{"formula": "GeTeSe", "sg": "P2₁/m", "case": "temperature: 600 K", "xc": "r2SCAN+rVV10", "ω at 50% κph accumulation (100 nm grains) [cm^-1]": 39, "ω at 90% κph accumulation (100 nm grains) [cm^-1]": 106}
{"formula": "Sr₂TcO₄ (strontium technetium oxide)", "sg": "I4/mmm", "case": "temperature: 300 K", "xc": "r²SCAN", "ω at 50% κph accumulation (100 nm grains) [cm^-1]": 118, "ω at 90% κph accumulation (100 nm grains) [cm^-1]": 507}
{"formula": "LiMoO₂ (lithium molybdenum oxide)", "sg": "R3̄m", "case": "temperature: 600 K", "xc": "r2SCAN+U", "ω at 50% κph accumulation (100 nm grains) [cm^-1]": 132, "ω at 90% κph accumulation (100 nm grains) [cm^-1]": 475}
{"formula": "AgSb₅O₁₃", "sg": "Cmcm", "case": "temperature: 600 K", "xc": "r²SCAN", "ω at 50% κph accumulation (100 nm grains) [cm^-1]": 104, "ω at 90% κph accumulation (100 nm grains) [cm^-1]": 331}
{"formula": "Co₄MnS₈ (cobalt manganese sulfide)", "sg": "C2/m", "case": "temperature: 300 K", "xc": "r²SCAN", "ω at 50% κph accumulation (100 nm grains) [cm^-1]": 95, "ω at 90% κph accumulation (100 nm grains) [cm^-1]": 180}
{"formula": "MgTa₂O₆ (magnesium tantalum oxide)", "sg": "P321", "case": "temperature: 300 K", "xc": "r²SCAN", "ω at 50% κph accumulation (100 nm grains) [cm^-1]": 78, "ω at 90% κph accumulation (100 nm grains) [cm^-1]": 224}
{"formula": "Rb2MnCrS4", "sg": "Fddd", "case": "at 300 K", "xc": "r2SCAN+rVV10", "ω at 50% κph accumulation (100 nm grains) [cm^-1]": 77, "ω at 90% κph accumulation (100 nm grains) [cm^-1]": 182}
{"formula": "Ca4P6N12S", "sg": "I-43m", "case": "at 600 K", "xc": "r²SCAN", "ω at 50% κph accumulation (100 nm grains) [cm^-1]": 175, "ω at 90% κph accumulation (100 nm grains) [cm^-1]": 614}